Calculated properties

rhombohedral perovskite LaAlO$_{3}$ (+2% isotropic strain within the (0001) plane) was studied in LDA (VWN), where its calculated smallest direct gap equals 3.953 eV. Experiment gives unstrained LaAlO3 (perovskite, R-3c) a band gap of 5.6 eV.